Simulation summary

Na2YbMoO4(PO4) (Ibca) was studied in r²SCAN, where its nearest neighbours (P–O) equals 1.53 Å, its nearest neighbours (Mo–O) equals 1.75 Å, its nearest neighbours (Yb–O) equals 2.24 Å and its nearest neighbours (Na–O) equals 2.28 Å.

YCuSn2 (P4/nmm) was studied in r²SCAN, where its interband ε2 (0.5 eV) equals 77, its interband ε2 (0.75 eV) equals 50, its interband ε2 (1 eV) equals 47, its interband ε2 (1.25 eV) equals 33, its interband ε2 (1.5 eV) equals 20 and its interband ε2 (2 eV) equals 8.9.

Ta10MgBa4O30 (#44) was studied in r²SCAN, where its distance to the next valence band equals 0.00 eV.

Within r2SCAN shifted to the HSE06 gap, RbCO (#139) is found to have a refractive index at long wavelengths of 1.70, an electronic permittivity of 2.90, a refractive index at 589 nm of 1.73, a birefringence at long wavelengths of 0.351, a birefringence at 589 nm of 0.378 and a Abbe number of 31.

Within r²SCAN, Cu12Sb4S13 (I-43m) is found to have an interband ε2 (3 eV) of 9.5 and an interband ε2 (5 eV) of 4.9.

Within r²SCAN, V6Zr2Sb9 (#129) is found to have a sizes of spin moments (with spin-orbit coupling, V) of 1.74 μB.

Within r²SCAN, Ir3WY2 (#194) is found to have a mean Bader basin volume (Y) of 14.0 Å³, a mean Bader basin volume (W) of 16.8 Å³ and a mean Bader basin volume (Ir) of 21.6 Å³.

Within r²SCAN, NASICON Ti2P3O12 is found to have a bulk modulus of 97 GPa.

RuBrF3 (Cmmm) was studied in HSE, where its calculated band gap equals 2.73 eV.

RhNbTiHf (#99) was studied in r²SCAN, where its resistivity times mean free path along worst axis equals 15.5 ×10⁻¹⁶ Ω m².

SnNiLa2O6 (#14) was studied in r2SCAN+U, where its field gradient Vzz (La) equals -12.4 ×10²¹ V/m², its field gradient's asymmetry (La) equals 0.22, its quadrupole coupling size (La) equals 61.9 MHz, its highest NQR line (La) equals 13.2 MHz, its field gradient Vzz (Ni) equals -0.173 ×10²¹ V/m² and its field gradient's asymmetry (Ni) equals 0.66.

Within r²SCAN, RhLiNaF5 (#15) is found to have a field gradient Vzz (Na) of 1.50 ×10²¹ V/m², a field gradient's asymmetry (Na) of 0.67, a quadrupole coupling size (Na) of 3.77 MHz, a highest NQR line (Na) of 2.02 MHz, a field gradient Vzz (Li) of 0.061 ×10²¹ V/m² and a field gradient's asymmetry (Li) of 0.71.

Within r²SCAN, Zn2TiZr2 (#65) is found to have a quadrupole coupling size (Ti) of 8.87 MHz, a highest NQR line (Ti) of 1.87 MHz, a field gradient Vzz (Zn) of 6.96 ×10²¹ V/m², a field gradient's asymmetry (Zn) of 0.05, a quadrupole coupling size (Zn) of 20.5 MHz and a highest NQR line (Zn) of 6.16 MHz.

Within r²SCAN, FeSr2SbO6 (#2) is found to have a mean spins with what they induce (Fe) of 4.92 μB.

Within r²SCAN, AuAg2Ca (#14) is found to have a resistivity times mean free path along worst axis of 27.5 ×10⁻¹⁶ Ω m².

Ti3ScS6 (#2) was studied in r²SCAN, where its elastic constant (C24) equals 7.2 GPa, its elastic constant (C25) equals 2.4 GPa, its elastic constant (C26) equals -1.3 GPa, its elastic constant (C34) equals 1.8 GPa, its elastic constant (C35) equals 0.5 GPa and its elastic constant (C36) equals -1.6 GPa.